First-principles data

## BeCo3Ce2 [R-3m, rhombohedral]
DFT-PBE results
E_f: -0.2 eV/atom

## thorium ditelluride [P-3m1, trigonal], non-spin-polarized
r2SCAN+rVV10 results
E_f: -1.3 eV/atom

## VO2 [Imma]
DFT-r2SCAN results
E_f: -2.6 eV/atom
experiment: VO2 (II): formation enthalpy -721 kJ/mol, or -2.49 eV/atom (298 K)

## Rh3Ce2Si [R-3m, rhombohedral]
DFT-r2SCAN results
E_f: -1.0 eV/atom

## Ta3Fe2Si3 [Cmcm]
DFT-PBE results
E_f: -0.6 eV/atom

## rhombohedral lead zirconate [R3c, rhombohedral]
DFT-PBE results
E_f: -2.5 eV/atom

## RbHSe·H2O [Cmc21, orthorhombic]
r2SCAN+rVV10 results
E_f: -0.9 eV/atom

## Ca3BN3 [P4/mmm]
DFT-HSE06 results
E_f: -1.1 eV/atom